Au2InAlS2Se2 (C2) by MACE-MPA-0+D3(BJ) (machine-learned potential) → energy of formation -0.44 eV/atom
TiReS2Te2 (P3m1) by r2SCAN+D3(BJ) → energy of formation -0.59 eV/atom
BaCa3O4 (Pm-3m) by DFT (PBEsol) → energy of formation -2.76 eV/atom
potassium barium strontium iodide (K2BaSrI6) (R3) by r2SCAN+D4 (remark: doubtful: it includes the strain energy of another functional's geometry) → energy of formation -2.07 eV/atom
Sn2GeSe6 (R-3) by rVV10 → energy of formation -0.22 eV/atom
KSe4S4 (I-4) by r2SCAN+D4 → energy of formation -0.15 eV/atom
Cd6Te5Se (Cm) by SCAN+rVV10 (remark: doubtful: it includes the strain energy of another functional's geometry) → energy of formation -0.47 eV/atom
molybdenum nitride (Mo4N3) (R-3m) by DFT (PBEsol) → energy of formation -0.26 eV/atom
La2SbO2 (I4/mmm) by DFT (LDA) → energy of formation -2.93 eV/atom
Hf-Ru-Ga compound HfRuGa5 (P4/mmm) by r2SCAN+rVV10 → energy of formation -0.41 eV/atom
Ca2STe (R3m) by PET-OMAD-S (machine-learned potential) → energy of formation -1.59 eV/atom
HfWO5 (Amm2) by optB88-vdW (remark: doubtful: it includes the strain energy of another functional's geometry) → energy of formation -2.65 eV/atom
NbZr2CN2 (Imm2) by PET-OMAD-S (machine-learned potential) → energy of formation -1.47 eV/atom
barium copper gallium germanide (BaCuGaGe2) (I-4m2) by AM05 (remark: doubtful: it includes the strain energy of another functional's geometry) → energy of formation -0.37 eV/atom
Ba-Pd-Li-Ga compound BaPdLiGa (R3m) by MS1 → energy of formation -0.54 eV/atom
Hg-Ga-Al compound Hg2GaAl (C2/m) by r2SCAN+SOC → energy of formation 0.10 eV/atom
tungsten indium bismuth oxide (WIn2BiO8) (Cmmm) by TPSS (remark: doubtful: it includes the strain energy of another functional's geometry) → energy of formation -1.59 eV/atom
In2Ga4AsP3BiSb (C2) by DFT (PBEsol) → energy of formation -0.14 eV/atom
potassium silver carbide (KAgC2) (P4/mmm) by SevenNet-l3i5 (machine-learned potential) → energy of formation 0.28 eV/atom
strontium hafnium oxide (Sr6HfO8) (Fm-3m) by revTPSS (remark: doubtful: it includes the strain energy of another functional's geometry) → energy of formation -2.97 eV/atom
strontium thallium oxide (SrTl2O2) (R-3m) by DFT (LDA) → energy of formation -1.69 eV/atom
spinel titanium(IV) sulfide by hybrid DFT (HSE06) → energy of formation -1.45 eV/atom; vs experiment: TiS2 (A (low-temperature solid), P-3m1): formation enthalpy = -407.1 kJ/mol (298 K)
strontium bismuth tin oxide (SrBi2SnO6) (R3) by DFT (LDA) (remark: doubtful: it includes the strain energy of another functional's geometry) → energy of formation -2.04 eV/atom
Sr-Zn-Pd compound SrZnPd4 (Cmmm) by hybrid DFT (HSE06) → energy of formation -0.68 eV/atom